A C-on-N substitution in P₄ON₆ in Pnnm, orthorhombic (at (x, y, z) = (0.1, 0.14, 0), Wyckoff 4g) was studied in r2SCAN with HSE06 band edges (remark: further charges may be stable), where its transition level above valence band (0/-1) equals 2.20 eV and its transition level below conduction band (0/-1) equals 3.81 eV. A Tb-on-Ag substitution in K₂Ag₄S₃ in C2/m, monoclinic (site multiplicity 4, Wyckoff letter i, coordinates 0.48, 0, 0.87) was studied in r2SCAN with HSE06 band edges (remark: further charges may be stable; 4f levels left out), where its transition level above valence band (+2/+1) equals 0.79 eV, its transition level below conduction band (+2/+1) equals 0.09 eV, its transition level above valence band (+1/0) equals 0.86 eV and its transition level below conduction band (+1/0) equals 0.02 eV. A Zn vacancy defect in ordered Mg₀.₅Hg₀.₂₅Zn₀.₂₅Se in I4̄2m, tetragonal was studied in r2SCAN+rVV10 with HSE06 band edges (remark: further charges may be stable), where its unpaired electrons (charge +2) equals 0.00, its unpaired electrons (charge 0) equals 0.00, its unpaired electrons (charge -1) equals 1 and its unpaired electrons (charge -2) equals 0.00. Within r2SCAN with HSE06 band edges, F on O's site in LaLuO3 in Pnma (site 4c at 0.45 0.25 0.62) (remark: further charges may be stable) is found to have a zero phonon line (hole capture at charge -1) of 5.02 eV, a relaxation energy (hole capture at charge -1) of 1.17 eV, a mean phonon energy (hole capture at charge -1) of 37 meV, a lower bound on the Huang Rhys factor (hole capture at charge -1) of 31.9, a classical barrier to nonradiative capture (hole capture at charge -1) of 3.18 eV and an emission peak if radiative (hole capture at charge -1) of 3.85 eV. the (010) KDy(SO₄)₂·H₂O surface in P2₁/c, monoclinic (top layer OH, then OH and O) was studied in r2SCAN (remark: 4f levels left out), where its filled surface states above valence top equals 0.60 eV and its tensile surface stress averaged over directions equals 0.4 N/m. Within r2SCAN with HSE06 band edges, an O-on-As substitution in ordered CdSiAs₀.₅P₁.₅ in C2, monoclinic (remark: further charges may be stable) is found to have a zero phonon line (hole capture at charge -1) of 1.52 eV, a relaxation energy (hole capture at charge -1) of 0.82 eV, a mean phonon energy (hole capture at charge -1) of 24 meV, a lower bound on the Huang Rhys factor (hole capture at charge -1) of 34.0, a classical barrier to nonradiative capture (hole capture at charge -1) of 0.15 eV and an emission peak if radiative (hole capture at charge -1) of 0.69 eV. Within r2SCAN, the (311̄) CaN surface in C2/m, monoclinic (top layer Ca, then CaN₂, from the bulk band edges) is found to have an electron affinity of 2.0 eV. Within HSE06, the random-alloy phase of ZnSn₀.₃₇₅Ge₀.₆₂₅As₂ in I4̄2d, tetragonal is found to have a gaps to the conduction edge at other points (zone-boundary point k = (0.5, 0.5, 0)) of 1.29 eV.